According to scalar-relativistic r²SCAN, an isolated pair of neutral Sc and Tl atoms (lowest electronic state found, positive if the Tl end is positive) has a dipole moment with the atoms 1.3 Å apart of -0.87 D, a dipole moment with the atoms 1.4 Å apart of -1.34 D, a dipole moment with the atoms 1.5 Å apart of -1.65 D, a dipole moment with the atoms 1.6 Å apart of -1.70 D, a dipole moment with the atoms 1.8 Å apart of -2.58 D and a dipole moment with the atoms 2 Å apart of -2.15 D.

At the RPBE//r²SCAN+rVV10 level, the etch step Cl(g) → Cl (on the site's own Si), with the surface's Ge-Si (the named bond) parted (the first reaction of Cl• near the Si-Ge back bond of (*Ge)(*Si)SiCl2; once the site has reacted with 1 Cl2; Ge in place of one of the site's Si neighbours) on silicon (100)-(2×1) with a single chlorine on each dimer atom (1.18 nm^2 surface supercell) (remark: not checked against measurements; includes the strain of a crowded layer; without the halogen atom's spin-orbit coupling) shows an energy of adsorption before the reaction step (negative if bound) of -0.23 eV.

According to CCSD(T)//ωB97X-D3(BJ), gaseous InEt (name: ethylindium) (remark: not checked against measurements; more diffuse functions might bind the anion more) has an adiabatic electron affinity of 0.21 eV and a first VDE of the corresponding monoanion of 0.20 eV.

According to scalar-relativistic PBE0, the Fe + Pt system (two neutral atoms in free space) (lowest state found, referenced to the free atoms) (remark: not checked against measurements; lacks spin-orbit coupling, which matters here) has an interaction potential at an internuclear distance of 1.6 Å of 5.535 eV, an interaction potential at an internuclear distance of 1.8 Å of -0.345 eV and an interaction potential at an internuclear distance of 2 Å of -2.469 eV.

According to transition-state theory on r²SCAN+rVV10, the reaction O-H* + Hf(NMe2)4 → O-Hf(NMe2)3* + HNMe2 (Hf(NMe2)4 = tetrakis(dimethylamido)hafnium) at a full inhibitor layer of chlorotrimethylsilane (bound by SiMe3Cl + H* → SiC3H9* + HCl; 2.5 per nm²) on amorphous HfO2 with 6.7 OH per 100 Å² of surface (cell footprint 1.19 nm², gas pressure set to 10 Pa) (remark: not checked against measurements; a surface atom is drawn up, over an unknown barrier; from a constrained structure, not a true saddle; one patch of a glass that a learned potential made; the true top may be higher; with estimated vibrations) has an activation energy of the reaction from the adsorbed state, from the local Arrhenius slope at 250 °C of 1.65 eV, a log10 of the frequency factor for reaction of the adsorbed molecule in s⁻¹ at 250 °C of 9.9, a base-10 logarithm of the unimolecular rate constant from the adsorbed state in s⁻¹ at 250 °C of -6.0, a common logarithm of the rate coefficient for the reverse process (per second) at 250 °C of 3.9 and a log10 of the reaction probability at 250 °C of -17.5.

At the LAK on r²SCAN geometries level, an In atom (bonded to 6 O; 3.83 Å from the defect) at interstitial H (charge -1; as a hydroxyl; nearest metals In at 2.5 Å, Ga at 2.6 Å, In at 2.8 Å, In at 2.8 Å and Zn at 2.9 Å) in amorphous InGaZnO4 of low density (5.53 g/cm³) (remark: such values missed their lab check, which had only other elements; a learned potential made the glass; it may ionize in a larger cell; metals trap two of the electrons, and in HSE06 such forms are almost never as stable as charge +1) shows a ¹¹⁵In quadrupolar coupling constant C_Q of -180 MHz.

According to HISS + transition-state theory with r²SCAN prefactors, interstitial H in amorphous In-Zn oxide (In:Zn = 2:1) (mean over samples) (remark: a learned potential made the glass; the activation energy is too high, to judge by measurements) has an Arrhenius Ea of defect diffusivity D, charge +1, 100–400 °C of 1.39 eV.

At the ωB97M-V/SMD//B3LYP-D4 level, the aqueous cleavage of the Si-Si bond of SiH2(OH)-SiH2PH2 (a cluster model of phosphorus-doped silicon) by HF2⁻ (3 extra explicit H2O, [etchant] = 1 M, associative alternative to the lowest pathway found) (remark: this method missed its lab check) shows a maximum Gibbs energy rise from the reactants or any minimum to a later transition state at 25 °C of 67.0 kJ/mol.

According to ωB97M(2)//PBE0-D3(BJ), the gas-phase reaction NbCl2 → NbCl + Cl (remark: not checked against measurements) has a BDE_298 of 501.7 kJ/mol.

At the rev-vdW-DF2 + harmonic transition-state theory level, outward diffusion of O at the Al-terminated γ-TiAl(110) surface (indices of the four-atom cell, 1.5 O atoms/nm², from its most stable site 2.15 to 5 Å deep to that up to 2.15 Å deep) (remark: not checked against measurements) shows a rate constant at 200 °C expressed as log₁₀(k/s⁻¹) of 0.3, a rate constant at 300 °C expressed as log₁₀(k/s⁻¹) of 2.5 and a rate constant at 400 °C expressed as log₁₀(k/s⁻¹) of 4.1.

According to rev-vdW-DF2, Ti-doped Cu(111) (one substitutional dopant, site 4.1 Å below the surface) has a vertical position of Ti above the clean surface's outermost atoms of -4.09 Å, an off-centre displacement of the titanium atom of 0.06 Å, a shortest Ti–Cu distance of 2.57 Å, a Bader charge on Ti of 1.23 e and a largest host-lattice atomic displacement u_max of 0.08 Å.

At the transition-state theory on rev-vdW-DF2//r²SCAN+rVV10 level, HfI4 adsorbed on a full inhibitor layer of ethanol (bound by EtOH → C2H5O* + ½ H2; 6.7 per nm²) on W (110), bare (simulation cell cross-section 1.48 nm²) (remark: not checked against measurements; with estimated vibrations) shows a base-10 logarithm of the rate constant for desorption of the intact molecule in s⁻¹ at 150 °C of 12.7.

According to HSE06-D3(BJ)//r²SCAN+rVV10, the reaction Hf-N-H* + AlMe3 → Hf-N-AlMe2* + CH4 (next cycle's ligand exchange; following N-H* + HfCl4 → N-HfCl3* + HCl and then N-HfCl3* + NH3 → N-HfCl2(NH2)* + HCl and then N-HfCl2(NH2)* + NH3 → N-HfCl(NH2)2* + HCl and then N-HfCl(NH2)2* + NH3 → N-Hf(NH2)3* + HCl; the grafted Hf is bonded to one N and two NH2 of the surface) on β-Si3N4(0001) terminated with 6.0 NH2 and 6.0 NH groups per nm² (periodic surface cell, 1.50 nm²) (remark: r2SCAN+rVV10 missed its lab check on barriers) has a transition-state energy relative to the adsorbed state of 1.35 eV, a relative energy of the transition state (zero = separated reactants) of -0.61 eV and a barrier for the back reaction of the adsorbed products of 1.86 eV.

At the DFT (LDA) level, a 5-layer stack of BN in Ab Bc Ab Ca Ab stacking (bottom-up stacking notation, uppercase anions) (remark: not checked against measurements) shows a ΔV (electrostatic potential averaged over atomic sites, layer 2 − layer 1, counted from the bottom) of 157.4 mV, a ΔV (electrostatic potential averaged over atomic sites, layer 3 − layer 2, counted from the bottom) of -141.6 mV, a ΔV (electrostatic potential averaged over atomic sites, layer 4 − layer 3, counted from the bottom) of -142.7 mV and a ΔV (electrostatic potential averaged over atomic sites, layer 5 − layer 4, counted from the bottom) of 126.4 mV.

At the B3LYP-D4/C-PCM level, the third intermediate in the aqueous cleavage of the Si-N bond of Si(NH2)2F-NHSiH3 (a cluster model of silicon nitride) by HF2⁻ with NH4⁺ (3 further explicit waters, etchant at 1 mol/L, its parts already together, associative path; at this point: adduct) shows a r(Si–N_leaving) of 1.780 Å.

According to B2GP-PLYP-D3(BJ)//ωB97X-D3(BJ), the gas-phase ion-pair formation e⁻ + SH(NEtMe) → S(NEtMe)⁺ + H⁻ + e⁻ (remark: not checked against measurements) has a thermochemical threshold at 0 K of 9.83 eV.

At the ωB97X-D3(BJ) level, the reactant complex of the gas-phase insertion Al(CH3)2Cl + SiF2 → Al(SiClF2)(CH3)2 (singlet) shows a S_rel (298 K, 1 bar, separated reactants as zero) of -167.6 J/(mol K), an Al–F bond length (additional bond between the reactants) of 1.87 Å, an Al–F Mayer BO (additional inter-reactant bond) of 0.50 and a Hirshfeld charge of the first reactant fragment of 0.03 e.

According to PBE0-D3(BJ)//ωB97X-D3(BJ), the gas-phase dissociative electron attachment e⁻ + MoCl2Br2 → MoCl2Br + Br⁻ (remark: not checked against measurements) has a thermochemical threshold at 0 K of -0.40 eV.

According to scalar-relativistic r²SCAN, the Si + La system (two neutral atoms in free space) (different orbitals for different spins, lowest state found) has a mean-square total spin ⟨S²⟩ at a distance of 1.2 Å of 0.75, a mean-square total spin ⟨S²⟩ at a distance of 1.3 Å of 0.75, a mean-square total spin ⟨S²⟩ at a distance of 1.4 Å of 0.75, a mean-square total spin ⟨S²⟩ at a distance of 1.5 Å of 0.75, a mean-square total spin ⟨S²⟩ at a distance of 1.6 Å of 0.75 and a mean-square total spin ⟨S²⟩ at a distance of 1.8 Å of 0.75.

At the RPBE level, the Σ83 (735)[11-2] symmetric tilt grain boundary in CsCl-type RhAl (remark: not checked against measurements) shows an interfacial energy of the grain boundary of 1.346 J/m^2.

At the DFT-r2SCAN level, a silicon vacancy (V_Si) in α-quartz silicon dioxide in P3_221, no. 154 (charge -4, atom: Si with 5 O at 1.66 to 1.85 Å and 1 Si at 2.50 Å, 1.8 Å from the defect) shows a ground-state q_Bader(Si) of 3.21 e and a change in Si Bader charge relative to the perfect crystal of -0.02 e.

According to DFT-HSE06, regular O atom near the a-Al2O3/a-InGaZn4O7 interface (1.4 Å into the amorphous InGaZn4O7 from interface 2, total charge +1, reaction: O-H → H on another O, sought towards the channel's middle) (remark: one path at one site in one model; not checked against measurements) has a forward barrier height of 0.19 eV, a back-reaction barrier, Eb,rev of 0.68 eV and a reaction energy of -0.49 eV.

At the scalar-relativistic r²SCAN level, the Na + I system (two neutral atoms in free space) (lowest-lying electronic state obtained) shows an E_HOMO at R = 1.8 Å of -5.40 eV, an E_HOMO at R = 2 Å of -5.69 eV and an E_HOMO at R = 2.2 Å of -5.63 eV.

At the PBE0-D3(BJ) level, the gas-phase reaction PdCl2(cod) → PdCl2 + cod (cod: 1,5-cyclooctadiene) shows a r_min(Pd–C), leaving ligand, reactant of 2.180 Å, a longest palladium-carbon distance to the departing ligand in the reactant of 2.201 Å, a total Wiberg-Mayer bond order to the leaving ligand of 1.27, a QTAIM charge of the leaving ligand in the reactant of 0.39 e and an electronic dissociation energy to frozen fragments of 398 kJ/mol.

According to r²SCAN+rVV10, H2O adsorbed on a full inhibitor layer of 3-hexyne (bound by hexyne + H* → C6H11*; 2.7 per nm²) on amorphous TiO2 with 4.1 OH per 100 Å² of surface (simulation cell cross-section 1.46 nm²) (remark: one patch of a glass that a learned potential made) has a supercell dipole moment change due to adsorption, positive when the positive end points to the vacuum of 0.20 e Å, a ΔE_ZPE of adsorption of 0.10 eV and a harmonic adsorption entropy at 250 °C and 1 bar of -148 J/(mol K).

According to DFT-PBEsol, migration of the gallium interstitial in 3C-silicon carbide in F-43m, no. 216 (path: the lowest for long-range travel, charge +3) (remark: not checked against measurements) has a migration barrier of 2.60 eV.

According to r²SCAN (VASP), substitutional Hf on the C site at the (111) intrinsic stacking fault in cubic carbon in Fd-3m, no. 227 (net charge 0 e) (remark: not checked against measurements) has a segregation energy at the site closest to the fault plane (negative = bound) of -1.038 eV and a Δγ per 1% of sites (dilute random solution estimate) of -41.3 mJ/m².

According to B2GP-PLYP-D3(BJ)//ωB97X-D3(BJ), the gas-phase DEA reaction GeHCl2 + e⁻ → GeCl2 + H⁻ (remark: not checked against measurements) has a thermochemical threshold at 0 K of 0.73 eV.

At the r²SCAN+rVV10 level, XeF2 on fluorinated wurtzite ZnO(10-10) with 11.9 F/nm² (molecularly adsorbed at 0.75 per nm²) (remark: not checked against measurements; the surface is metastable, as it has a lower form; at best metastable, as a reacted form is lower in r2SCAN+rVV10) shows an adsorption energy (negative if bound) of -0.78 eV.

According to RPBE, S on the Si site at the (112)[1-10] symmetric tilt grain boundary in C11b WSi2 (one segregated atom for every 0.82 nm² of boundary) (remark: not checked against measurements; the solute relaxes over 1 Å off that site) has a minimum segregation energy over all sites, relative to a substitutional site in bulk WSi2 (negative if bound) of -1.89 eV.

At the HSE06 ΔSCF on r²SCAN+rVV10 geometries level, a surface Zr atom (bonded to 6 O, and to O of the adsorbate; 1.3 Å below the adsorbate-free surface's top heavy atom) beside intact adsorbed MeOH on clean (-111)-oriented monoclinic ZrO2 surface (0.75 nm⁻² coverage) (remark: its lab check passed, but had no case like this; less sure for a transition metal in a compound) shows a zirconium 3d5/2 core-electron binding energy shift (ΔCEBE) from the same level in the substrate of 0.08 eV.

At the DFT-PBEsol level, the surface step with line direction [010] on the (100) plane of cubic titanium mononitride in Fm-3m, no. 225 (unreconstructed, monatomic step, from vicinal (501), terrace width 10.5 Å) (remark: rough, as it depends on the slab's thickness; such dipoles came out smaller than the few measured ones) shows an electric dipole moment of one repeat length of step (positive for work function change ΔΦ < 0) of 0.004 D.